gas-phase reaction SiCl3(CH2CH2CH3) + cyclo[NHSiH2NHSiH2] → SiCl2(CH2CH2CH3)(cyclo[NSiH2NHSiH2]) + HCl, second reactant: a molecular model of a silazane ring of two Si; surface modeled: silicon nitride | PBE0-D3(BJ)//ωB97X-D3(BJ) (remark: not checked against measurements; a structure keeps a stray imaginary mode; part of the path wasn't followed, so the barrier may be higher) | H(TS) − H(separated reactants) at 298 K on the singlet (S = 0) surface 38.0 kJ mol⁻¹
model native oxide of W: a-WO$_{3}$, 4.1 OH nm⁻², Hf(NO3)4 adsorbed, 1.46 nm² cell, gas at 10 Pa | transition-state theory on optB88-vdW//r2SCAN+rVV10 (remark: not checked against measurements; one patch of a glass that a learned potential made) | log10(equilibrium coverage) of the molecularly adsorbed species at 250 °C, as a fraction of sites and with reactions neglected -1.8
bare (111)-oriented copper surface, ordered monolayer of the thiol C11H22S (R-SH → RS* + ½ H2, R = undec-10-enyl), 3.64 molecules per nm², 1 per cell | r2SCAN+rVV10 on rev-vdW-DF2 geometries (remark: not checked against measurements) | surface work function prior to functionalisation 4.95 eV
amorphous InGaZnO4, O atom (neighbours Ga at 1.85 Å (which has 5 O), In at 2.14 Å (6 O), In at 2.24 Å (6 O)), defect-free, quenched sample 2, 1 eV broadening, energy scale calibrated to ZnO's measured peak | r2SCAN with a full core hole (remark: such values missed their lab check; a learned potential made the glass) | rising-edge energy at 0.25 Mb in the O K-edge absorption spectrum 531.49 eV | centre of gravity of the oxygen K-edge X-ray absorption spectrum over 528–548 eV 538.40 eV | X-ray absorption peak energy E$_{p}$ (O K edge, 1st of 3 peaks) 532.9 eV | absorption peak position E$_{peak}$ at the O K edge (peak 2 of 3) 539.9 eV | position of the 3rd of 3 oxygen K-edge X-ray absorption peaks 546.8 eV